Simulation summary

[LDA] Hg₃CdSeSTe₂ (space group Cm): shear modulus (Hill average) = 13.23 GPa, Young's modulus (Hill average) = 36.61 GPa, highest zone-centre vibration of the computed cell = 248.8 cm⁻¹, energy of mixing from CdHg3Se2Te2 and CdHg3S2Te2 in the Cmm2 structure = 0.829 meV/atom, Poisson's ratio (Hill average) = 0.383, longitudinal speed of sound in a polycrystal = 3.053 km/s